DFT results

crystal & space group & functional & Fermi-level density of states normalized to its average on the fuller side & average electronic DOS on the fuller side of E$_{F}$ [per eV per atom] \\
\hline
Al1 Sc1 Zn1 & #91 & DFT (r2SCAN) & 1.52 & 0.53 \\